DFT results

With LAK on r2SCAN geometries, we obtain for an O atom (bonded to 1 In, 2 Ga and 1 Zn; 3.30 Å from the defect) at an O vacancy (charge +2; the missing O was bonded to 2 In and 2 Zn; nearest metals In at 2.4 Å, Zn at 2.4 Å, Zn at 2.5 Å, In at 2.7 Å and Ga at 3.4 Å) in amorphous InGaZnO4 of low density (5.24 g/cm³) (remark: such values missed their lab check; a learned potential made the glass) a ¹⁷O quadrupole coupling C_Q (eQV_zz/h) of 2.79 MHz.